DFT results

We ran HISS on substitutional Zr on the Ga site in GaP (gallium(III) phosphide) (total magnetization (μB): 1 for q = 0, 2 for q = -1) (remark: such barriers missed their lab check, and real ones can be far lower) and found that its classical barrier for electron capture at charge state 0 (configuration-coordinate diagram) is 0.14 eV and its ΔEb for e⁻ capture (Marcus), initial charge state 0 is 0.13 eV.
When an O atom (bonded to 3 In; 3.24 Å from the defect) at an O vacancy holding one H (charge +1; as H on metal; the missing O was bonded to 3 In and 1 Ga; nearest metals In at 2.1 Å, In at 2.1 Å, Ga at 2.4 Å, In at 2.6 Å and In at 3.6 Å) in a-InGaO (In:Ga = 3:1) is calculated with r2SCAN meta-GGA (remark: not checked against measurements; a learned potential made the glass; without the cell's charged background, about 0.2 eV higher per unit of positive charge; with the core hole its sign may differ), the initial-state contribution to the O 1s binding energy shift from the average over O atoms in the defect-free film is -0.55 eV and the ΔEB(O 1s, initial state) with respect to the same site in the defect-free cell is 0.05 eV.
We ran HSE06 hybrid DFT on Si on Hf's site near the interface of monoclinic HfO2(001) on amorphous SiO2 (d = 0.4 Å from interface 2 into the monoclinic HfO2 layer, site with 7 O nearest neighbours) (remark: one site in one model) and found that its total spin magnetization in charge state -1 is 1 Bohr magnetons, its d_min of the Si atom (bond to O, q = -1) is 1.584 Å, its partial charge of the silicon atom from intrinsic atomic orbitals, charge state -1 is 1.76 e and its largest atomic Hirshfeld spin population, on Hf, charge state -1 is 0.55 Bohr magnetons.
When an O atom (bonded to 2 In, 1 Ga and 1 Zn; 2.68 Å from the defect) at interstitial H (charge -1; as a hydroxyl; nearest metals Zn at 2.4 Å, In at 2.5 Å, Zn at 2.7 Å, In at 2.9 Å and In at 3.0 Å) in In-Ga-Zn oxide (amorphous, 2:1:2 metal atomic ratio) is calculated with r2SCAN meta-GGA (remark: not checked against measurements; a learned potential made the glass; it may ionize in a larger cell; metals trap two of the electrons, and in HSE06 such forms are almost never as stable as charge +1; without the cell's charged background, about 0.2 eV higher per unit of positive charge; with the core hole its sign may differ), the initial-state contribution to the O 1s binding energy shift from the average over O atoms in the defect-free film is 0.41 eV and the ΔEB(O 1s, initial state) with respect to the same site in the defect-free cell is -0.03 eV.
When a Si dangling bond (backed by three Si, a centre of the Pb family) near the interface of model 2 of the SiO2/Si(001) interface (1.1 Å into the Si from interface 1, total charge 0, reaction: Si• + H2 → Si-H + H) is calculated with LC-ωPBE (remark: one path at one site in one model; the same calculation in HSE06 missed its lab check), the ΔE(∞), reactants and products each at infinite separation is 1.04 eV.
When an O atom (in CO2; bonded to C, and to 2 Hf of the surface) of reacted CO2 (turned into CH2NO2 (with NH2 from the slab, on Hf)) on aminated (001)-oriented monoclinic HfO2 with surface densities of 3.8 nm⁻² for bridging NH2 and 3.8 nm⁻² for bridging OH (θ = 0.95 nm⁻²) is calculated with r²SCAN on r²SCAN+rVV10 geometries (remark: the surface is metastable, as it has a lower form; other products may be lower), the Bader charge on O in the ground state is -1.30 e, the O Bader charge (core-hole state, incl. hole charge) is -0.76 e and the number of electrons gained by the adsorbate on core-hole formation from Bader analysis, which overestimates the charge transfer is 0.42.
When a Ti atom (bonded to 5 N at 2.05 to 2.13 Å; 2.2 Å from the defect's centre; 4.2 Å into the electrode from the electrode's outer plane against the amorphous HfO2) at an N vacancy (4.2 Å into the electrode from the electrode's outer plane against the amorphous HfO2) in a stack of junction of amorphous HfO2 and amorphous SiO2 between TiN(001) slabs with its oxygen content raised by 1.7 atoms per square nanometer is calculated with PBEsol ΔSCF on r²SCAN geometries (remark: atoms' shifts narrowly missed their lab check; one small model of the interface; the stack has a lower, rebuilt form), the Ti 2p3/2 XPS peak position in binding energy (EF = 0, calibrated to one measured peak) is 455.32 eV, the Ti 2p core-level shift relative to the mean binding energy inside the defect-free electrode is -0.26 eV, the Ti 2p core-level shift in the initial-state approximation, relative to the average for atoms inside the electrode in the absence of the defect is -0.30 eV and the screening term of ΔBE(Ti 2p) vs. avg. BE inside the electrode without the defect is 0.04 eV.
When a Cr interstitial defect next to a substitutional Zn atom in Si (elemental silicon) (charge +1, spin 3/2, about C3v symmetry, nucleus: Si with 4 Si at 2.36 to 2.40 Å and 1 Cr at 2.87 Å, 2.87 Å from the atom with the most spin, mean of 3 alike) is calculated with r²SCAN on HSE06 geometries (remark: may be spin-contaminated), the Voronoi atomic spin population ρ is 0.025 electrons.
We ran r²SCAN+rVV10 on one N2 molecule in amorphous silicon nitride with excess silicon and 13 at.% incorporated H (SiN:H, simulated as Si52N56H16) (lowest-energy solute site in one amorphous cell, centred 2.36 Å from the nearest atom of the solute-free host, minimum solute–host separation r(N–H) = 2.46 Å) (remark: not checked against measurements; the glass is a bond-switching model; for the intact gas, which may also react with the glass) and found that its energy of solution from the gas phase (negative if energetically favourable) is -0.16 eV and its zero-point energy correction to the solution energy is 0.03 eV.
We ran RPBE on r²SCAN geometries on Ge diffusion by exchange with a vacancy in TiC (titanium monocarbide) (Fm-3m) (C sublattice, paired with V_C, rich limits at the elemental references or the onset of spontaneous vacancy formation, other compounds not considered) (remark: the same calculation in r2SCAN missed its lab check; diffusion in real samples may be far faster) and found that its activation energy of diffusion with equilibrium vacancies, Ti-rich is 2.24 eV and its activation energy of diffusion with equilibrium vacancies, C-rich is 2.74 eV.
We ran r²SCAN ΔSCF on r²SCAN+rVV10 geometries on a surface Ti atom (bonded to 5 O, and to N of the adsorbate; 0.7 Å below the adsorbate-free surface's top heavy atom) beside intact adsorbed N2H4 on pristine (101) facet of anatase TiO2 (θ = 0.86 nm⁻²) (remark: less sure for a transition metal in a compound) and found that its initial-state Ti 2p3/2 chemical shift referenced to the substrate signal is -0.22 eV.
When a C atom (in C6H18N3Ti; bonded to 3 H and N; one of 2 alike) of the adsorbed product of the step N-Ti(NEtMe)3* + NH3 → N-Ti(NH2)(NEtMe)2* + HNEtMe (earlier: Ti(NEtMe)4 binds at N-H and loses NEtMe as HNEtMe) on (111)-oriented TiN with one NH on every N site of the next growth layer (θ = 1.08 nm⁻²) is calculated with RPBE ΔSCF on r²SCAN+rVV10 geometries (remark: its lab check passed, but had no case like this; an idealized termination; the product may have lower forms; the hole is probably overscreened in this small cell), the C 1s core-level binding energy (CLBE, Fermi-level reference, aligned to one measured peak) is 285.82 eV.